crystal, space group, system, theory, DOS within ~0.2 eV of EF [states/eV per atom]
GaPtMg₂Sr, No. 107, "(100) surface, d_slab = 8.7 Å", rev-vdW-DF2, 0.563
In₃Pt₂RhLa₃, No. 189, -, DFT-HSE06, 0.614
Ga₄Ca, No. 139, "(100) surface, d_slab = 13.0 Å", DFT (LDA), 0.325
AlRu₅Ti₄, No. 123, "(101) surface, d_slab = 11.9 Å", DFT-HSE06, 0.229